First-principles data

| Formula | Case | Functional | Remark | Transition level above valence band of amorphous HfO2 (-1/-2) [eV] | Transition level below conduction band of amorphous HfO2 (-1/-2) [eV] |
|---|---|---|---|---|---|
| In on the As site near the interface of HfO₂ on In-terminated InAs(001) | 1.1 Å into the InAs from interface 2, the lower cation-terminated (001) face of InAs against HfO2, at a site bonded to 4 In | DFT-HSE06 | one site in one model; one charge is only metastable; this method missed its lab check | 2.89 | 2.66 |